Simulation summary

We ran r2SCAN + harmonic transition-state theory on an O vacancy near the interface of amorphous HfO2 on amorphous SiO2 (model 2) (1.0 Å into the amorphous HfO2 from interface 1, total charge +2, reaction: H in the O vacancy + H on a nearby anion → the vacancy + H2) (remark: one path at one site in one model; the reactants have a lower arrangement; only H's modes are counted; no tunnelling; not checked against measurements) and found that its kf,H/kf,D at 125 °C is 2.8 and its kf,H/kf,D at 400 °C is 2.0.

When an ordinary Ga–O bond near the interface between the Al2O3 film and the Al0.25Ga0.75N(0001) surface (0.1 Å into the amorphous Al2O3 from interface 1, the Ga face, (0001), of Al0.25Ga0.75N against Al2O3, total charge 0, reaction: Ga-O + H2 → Ga-H + H-O) is calculated with r2SCAN + harmonic transition-state theory (remark: one path at one site in one model; only H's modes are counted; no tunnelling; not checked against measurements), the kf,H/kf,D at 125 °C is 1.3, the kf,H/kf,D at 400 °C is 1.4, the factor by which the reverse reaction is faster with hydrogen than with deuterium at 125 °C is 1.3 and the factor by which the reverse reaction is faster with hydrogen than with deuterium at 400 °C is 1.4.

When dangling bond on a silicon atom with two Si and one O nearest neighbors, in the vicinity of the SiO2/Si(001) interface (1.2 Å into the Si from interface 1, total charge +1, reaction: Si-H + H on an anion → bare Si + H2) is calculated with r2SCAN + harmonic transition-state theory (remark: one path at one site in one model; the reactants have a lower arrangement; only H's modes are counted; no tunnelling; the same calculation in HSE06 missed its lab check), the kf,H/kf,D at 125 °C is 4.8 and the kf,H/kf,D at 400 °C is 2.7.

We ran r2SCAN + harmonic transition-state theory on a Ge dangling bond (backed by three Ge) near the interface of HfO2 on Ge(001) (0.7 Å into the Ge from interface 2, the lower (001) face of Ge against HfO2, total charge -1, reaction: Ge-H + H in a bond of the channel → bare Ge + H2) (remark: one path at one site in one model; the bonds that change differ from those named; only H's modes are counted; no tunnelling; not checked against measurements) and found that its kf,H/kf,D at 125 °C is 2.9, its kf,H/kf,D at 400 °C is 2.0, its factor by which the reverse reaction is faster with hydrogen than with deuterium at 125 °C is 3.2 and its factor by which the reverse reaction is faster with hydrogen than with deuterium at 400 °C is 2.5.

When an unsaturated bond on a Si atom bonded to three other Si atoms, close to the interface of HfSiO4 on Si(001) (0.6 Å into the Si from interface 1, the upper (001) face of Si against HfSiO4, total charge 0, reaction: Si-H + HF → Si-F + H2) is calculated with r2SCAN + harmonic transition-state theory (remark: one path at one site in one model; only H's modes are counted, with one too many at the saddle; no tunnelling; not checked against measurements), the kf,H/kf,D at 125 °C is 1.7, the kf,H/kf,D at 400 °C is 1.2, the factor by which the reverse reaction is faster with hydrogen than with deuterium at 125 °C is 1.1 and the factor by which the reverse reaction is faster with hydrogen than with deuterium at 400 °C is 1.1.

We ran r2SCAN + harmonic transition-state theory on V_O near the Al2SiO5/GaN(0001) interface (3.0 Å into the amorphous Al2SiO5 from interface 1, the Ga face, (0001), of GaN against Al2SiO5, total charge 0, reaction: the O vacancy + H2 → 2 H on its cations) (remark: one path at one site in one model; may include a change elsewhere in the stack; only H's modes are counted; no tunnelling; not checked against measurements) and found that its kf,H/kf,D at 125 °C is 1.8, its kf,H/kf,D at 400 °C is 1.9, its factor by which the reverse reaction is faster with hydrogen than with deuterium at 125 °C is 1.8 and its factor by which the reverse reaction is faster with hydrogen than with deuterium at 400 °C is 1.6.

We ran r2SCAN + harmonic transition-state theory on As_2O≡Ga• near Al2O3 on cation-terminated In0.5Ga0.5As(001) (0.5 Å into the In0.5Ga0.5As from interface 1, the upper cation-terminated (001) face of In0.5Ga0.5As against Al2O3, total charge 0, reaction: Ga-H → bare Ga + H on a nearby anion) (remark: one path at one site in one model; only H's modes are counted; no tunnelling; not checked against measurements) and found that its kf,H/kf,D at 125 °C is 2.0, its kf,H/kf,D at 400 °C is 1.7, its factor by which the reverse reaction is faster with hydrogen than with deuterium at 125 °C is 4.0 and its factor by which the reverse reaction is faster with hydrogen than with deuterium at 400 °C is 2.4.

We ran r2SCAN + harmonic transition-state theory on an As dangling bond (back-bonded to two Ga and one Al) near the Al2O3/As-terminated GaAs(001) interface (1.0 Å into the GaAs from interface 2, the lower As-terminated (001) face of GaAs against Al2O3, total charge 0, reaction: As-H + H′2 → As-H′ + HH′) (remark: one path at one site in one model; only H's modes are counted; no tunnelling; not checked against measurements) and found that its kf,H/kf,D at 125 °C is 2.6, its kf,H/kf,D at 400 °C is 2.2, its factor by which the reverse reaction is faster with hydrogen than with deuterium at 125 °C is 2.7 and its factor by which the reverse reaction is faster with hydrogen than with deuterium at 400 °C is 2.2.

When an unsaturated bond on a Ge atom bonded to three other Ge atoms, close to the interface of GeO2 on Ge(001) (1.5 Å into the Ge from interface 2, total charge 0, reaction: Ge• + HF → Ge-F + H) is calculated with r2SCAN + harmonic transition-state theory (remark: one path at one site in one model; the released atom ends up bonded, not free; only H's modes are counted; no tunnelling; not checked against measurements), the kf,H/kf,D at 125 °C is 5.0, the kf,H/kf,D at 400 °C is 2.5, the factor by which the reverse reaction is faster with hydrogen than with deuterium at 125 °C is 2.7 and the factor by which the reverse reaction is faster with hydrogen than with deuterium at 400 °C is 1.9.

We ran r2SCAN+rVV10 + harmonic transition-state theory on V_O near the interface of amorphous Al2O3 deposited on monolayer WSe2 (2.1 Å into the amorphous Al2O3 from interface 1, total charge +1, reaction: H in the O vacancy → the vacancy + H on a nearby anion) (remark: one path at one site in one model; may include a change elsewhere in the stack; an end point may not be fully relaxed; the path dips below its start; the reactants have a lower arrangement; only H's modes are counted, with one too many at the saddle; no tunnelling; not checked against measurements) and found that its kf,H/kf,D at 125 °C is 0.7 and its kf,H/kf,D at 400 °C is 0.8.

When an N vacancy near the interface of SiO2 on the polar faces of GaN (0.7 Å into the GaN from interface 2, the N face, (000-1), of GaN against SiO2, total charge +1, reaction: among the atoms of the N vacancy + H2, a step that breaks Ga-H and Si-H and forms Ga-H and Si-H) is calculated with r2SCAN + harmonic transition-state theory (remark: one path at one site in one model; a more direct path may be much lower; only H's modes are counted, with one too many at the saddle; no tunnelling; not checked against measurements), the kf,H/kf,D at 125 °C is 1.4 and the kf,H/kf,D at 400 °C is 1.2.

When an unbroken Si-O bond near the Si4O5N2-on-Si(001) interface (1.4 Å into the amorphous Si4O5N2 from interface 1, total charge 0, reaction: among the atoms of Si-O + H2O, a step that breaks O-H and forms Si-O and O-H) is calculated with r2SCAN + harmonic transition-state theory (remark: one path at one site in one model; a more direct path may be much lower; only H's modes are counted; no tunnelling; not checked against measurements), the kf,H/kf,D at 125 °C is 3.5, the kf,H/kf,D at 400 °C is 2.4, the factor by which the reverse reaction is faster with hydrogen than with deuterium at 125 °C is 3.0 and the factor by which the reverse reaction is faster with hydrogen than with deuterium at 400 °C is 2.1.